At the r²SCAN+D3(BJ)-ATM level, Ca2Rh3As [R-3m] shows a density of states within about 0.4 eV of the Fermi level of 0.495 states/eV per atom. According to HSE06, Rh replacing Nb in L12 NbRu3 (1 in 8) has a density of states within about 0.4 eV of the Fermi level of 0.821 states/eV per atom. According to PBEsol, PPtS [P213] has a density of states within about 0.4 eV of the Fermi level of 0.492 states/eV per atom. According to HSE06, a neutral Ge-on-Ni antisite defect in GeNi3 [P63/mmc] (24-atom cell) has a density of states within about 0.4 eV of the Fermi level of 0.370 states/eV per atom. At the r²SCAN+SOC level, In8Pt6Si [R-3] shows a density of states within about 0.4 eV of the Fermi level of 0.238 states/eV per atom. At the TPSS level, a neutral H interstitial in Ti3Cu2Al [P4/mmm] (24-atom cell) shows a density of states within about 0.4 eV of the Fermi level of 1.004 states/eV per atom. According to r²SCAN+D3(BJ)+SOC, Ca replacing Ba in BaLaO5Ti2 [P4/mmm] (1 in 4) has a density of states within about 0.4 eV of the Fermi level of 0.343 states/eV per atom. According to HSE06, a neutral O vacancy (site 1 of 3) in IrO5SrZn [C2/c] (32-atom cell) has a density of states within about 0.4 eV of the Fermi level of 0.033 states/eV per atom, a spin polarisation near the Fermi level of -80.09 %, a net spin moment of the cell of 2 μB and a largest spin moment on one atom of 1.005 μB. According to r2SCAN, a neutral Sc-on-Zr antisite defect in Sc3Sn2Zr [P-4m2] (24-atom cell) has a density of states within about 0.4 eV of the Fermi level of 0.732 states/eV per atom. At the HSE06 level, Si substituting for Bi in InBi [P4/nmm] (25% Si) shows a density of states within about 0.4 eV of the Fermi level of 0.323 states/eV per atom. At the r2SCAN level, Ni replacing Al in Al2ScSi [P4/mmm] (1 in 16) (remark: doubtful: the cell may not be fully relaxed) shows a density of states within about 0.4 eV of the Fermi level of 0.408 states/eV per atom. At the rev-vdW-DF2 level, InSb2Se2Te2 [P2/m] shows a density of states within about 0.4 eV of the Fermi level of 0.356 states/eV per atom and an energy of mixing from InSb2Te4 and InSb2Se4 in the R-3m structure of 14.46 meV/atom. At the r²SCAN+rVV10 level, Sb replacing Hf in CdI2-type HfTe2 (1 in 9) (remark: doubtful) shows a density of states within about 0.4 eV of the Fermi level of 0.241 states/eV per atom. According to SCAN, GeMgPd4Pt [P4/mmm] has a density of states within about 0.4 eV of the Fermi level of 0.701 states/eV per atom. At the LDA level, a neutral Se interstitial in Sn2Pt3S2Se8 [P3m1] (45-atom cell) shows a density of states within about 0.4 eV of the Fermi level of 0.194 states/eV per atom. According to LDA, Cl replacing O in MgO6RhSr2 [R-3] (1 in 18) (remark: not the ground state) has a density of states within about 0.4 eV of the Fermi level of 0.634 states/eV per atom, a spin polarisation near the Fermi level of -1.42 %, a net spin moment of the cell of 1.356 μB and a largest spin moment on one atom of 0.407 μB.